DFT results

| Compound | Symmetry | System | Method | Remark | Result |
|---|---|---|---|---|---|
| Pd5Au2Cu | Pbam | - | DFT-HSE06 | - | electronic density of states near the Fermi level (within about 0.4 eV) 0.553 states/eV per atom |
| ordered Ba0.5Ca0.5F | R-3m | - | DFT-r2SCAN | - | formation energy per atom -3.12 eV/atom |
| SrIrRh2Ga4 | R-3m | - | PET-MAD-S 1.6 (machine-learned potential) | - | V/N 17.7 Å3/atom |
| Sc2BiSe | R-3m | - | PET-MAD-S 1.6 (machine-learned potential) | - | formation energy per atom -1.31 eV/atom |
| Y3Pt4Ge4 | C2/m | - | r²SCAN+D3(BJ)-ATM | - | electronic density of states near the Fermi level (within about 0.4 eV) 0.364 states/eV per atom |
| AuSnAs(100) | C2 | 13.3 Å thick film | DFT-r2SCAN | - | average nearest-neighbor distance 2.551 Å; film thickness measured between the outermost atomic centers 11.71 Å; shortest interatomic contact 2.467 Å |
| IrNi5(010) | Cm | 7.6 Å thick film | vdW-DF | - | total magnetic moment per atom 0.65 μB per atom |
| Ta5Mo3 | I4mm | vanadium incorporated on the Ta sublattice (site 1 of 4), substituted fraction x = 1/20 | PET-OMat-S (machine-learned potential) | - | ΔE_sub 0.27 eV |
| CsPbBr3 | Cmcm | Se incorporated on the Br sublattice (4-fold site), substituted fraction x = 1/18 | r²SCAN-L | doubtful: it includes the strain energy of another functional's geometry | ΔE_sub 2.43 eV |
| Mg3Si2 | P4/mbm | - | DFT-HSE06 | - | electronic density of states near the Fermi level (within about 0.4 eV) 0.246 states/eV per atom |
| Mg2TiAu3(101) | P4/mmm | 6.0 Å thick film | r²SCAN+D3(BJ)-ATM | - | computed band gap 0.00 eV |
| Sc2CoAl3 | P6_3/mmc | Ni incorporated on the Co sublattice, doped with 16.7% nickel | vdW-DF3-opt2 | - | electronic density of states near the Fermi level (within about 0.4 eV) 0.774 states/eV per atom |
| YRuSn3(100) | I4mm | 9.3 Å thick film | DFT-PBEsol | doubtful: the cells may differ in a second way, such as a distortion that only some of them made, so their differences needn't come from the stated change | E_vac − EF 4.25 eV |
| PH4Br | P4/nmm | two-dimensional structure, 3-layer slab | rVV10 | doubtful | hole effective mass mh* harmonically averaged over directions 2.942 m0 |
| KMnCl3(100) | P4/mbm | 6.9 Å thick film | DFT-HSE06 | not the ground state | total magnetic moment per atom 1.00 μB per atom |
| BaSnO3 | Imma | Sr substituting for Ba, 1 in 6 | DFT-PBEsol | - | lattice constant a 5.810 Å; b-axis length 8.201 Å; c lattice constant 5.834 Å; avg. dopant–NN distance (12 neighbors) 2.881 Å; atomic volume change ΔΩ/Ω0 -0.805 % |
| Ba2Mg6In | C2/m | Sr incorporated on the Ba sublattice, substituted fraction x = 1/8 | DFT-PBEsol | - | ΔE_sub 0.03 eV |
| YRh2Zn2(101) | P4/mbm | 11.2 Å thick film | MACE-MPA-0 (machine-learned potential) | doubtful: the cell, or its vacuum, may be too small for this result | γ_surf 0.89 J/m2 |
| Ti2Ru(110) | Cmcm | 8.9 Å thick film | r²SCAN+SOC | - | computed band gap 0.00 eV |
| Heusler TiPd2Sn | Fm-3m | Co substituting for Pd, 1 in 16 | DFT-r2SCAN | - | ΔE_sub 0.91 eV |
| Rb2N3I(100) | P4/mbm | 6.2 Å thick film | MS1 | - | electron affinity χ 1.04 eV |
| Mg7Y3Ru | P6_3/mmc | La incorporated on the Y sublattice, substituted fraction x = 1/12 | DFT-r2SCAN | - | ΔE_sub 0.08 eV |
| MgCd2Hg2Te5 | Imm2 | (010) surface, 6.9 Å film | DFT-r2SCAN | - | γ_surf 0.26 J/m2 |
| CuFeCl3Br | P1 | neutral antisite Fe on the Cu sublattice, 24-atom host supercell, chemical potentials taken from the elemental phases | DFT-r2SCAN | doubtful: it includes the strain energy of another functional's geometry | energy of formation -0.08 eV |